Computed values

1. ordered Ba0.5Sr0.5TiO3 (Amm2), N_O (site 4 of 4), 16.7% N doping: DFT-LDA cell spin magnetic moment 0.974 μ_B, maximum local spin moment 0.486 μ_B
2. ordered Mg0.25Cd0.5Zn0.25O (Pm), As_O (next to 1 Cd, 1 Mg and 2 Zn), 6.25% As doping: mBJ cell spin magnetic moment 1 μ_B, maximum local spin moment 0.399 μ_B
3. CsCdBr3 (P6_3/mmc), Ag_Cd, substituted fraction x = 1/6: DFT (PBEsol) (remark: doubtful) cell spin magnetic moment 0.999 μ_B
4. Al2PSb (P-4m2), neutral Al-on-Sb antisite, 32-atom cell: DFT-LDA (remark: doubtful: the moment doesn't fit the electron count, so bands are partly filled on this k-mesh) cell spin magnetic moment 1.297 μ_B, maximum local spin moment 0.356 μ_B
5. ordered GeS0.25Se0.75, P_S in a sheet, substituted fraction x = 1/4: DFT (PBEsol) (remark: doubtful: the moment doesn't fit the electron count, so bands are partly filled on this k-mesh) cell spin magnetic moment 0.502 μ_B, maximum local spin moment 0.037 μ_B
6. marcasite-type RuAs2 (Pnnm), neutral N interstitial, 24-atom cell: DFT (r2SCAN) cell spin magnetic moment 1 μ_B, maximum local spin moment 0.275 μ_B
7. tetragonal LaVO4 (I41/amd), N substituting for O, 12.5% N: rev-vdW-DF2+U cell spin magnetic moment 1 μ_B, maximum local spin moment 0.520 μ_B
8. Mg2CdZn3S6 (P3m1), Bi_Mg (site 2 of 2), substituted fraction x = 1/6: DFT (PBE) (remark: doubtful) cell spin magnetic moment 0.334 μ_B, maximum local spin moment 0.103 μ_B